First-principles data

- Al1 Cu2 Mg8 Zn1 in P422, +1% [001] uniaxial strain, lateral dimensions fixed: hybrid DFT (HSE06) computed band gap 0.00 eV
- ordered Mg0.75Hg0.25S in P-43m, biaxial ε∥ = +1%, (110) plane: vdW-DF-cx energy relative to the unstrained cell 1.278 meV/atom, mean in-plane stress, positive in tension 0.876 GPa
- ordered Mg0.25Cd0.75Se0.5Te0.5 in Cmm2: GLLB-SC mean electron effective mass 0.13 electron masses
- Cr1 Hf2 Mn3 in R-3m, +0.75% [1-100] uniaxial strain: MACE-MPA-0 (machine-learned potential) volume 14.6 Å³ per atom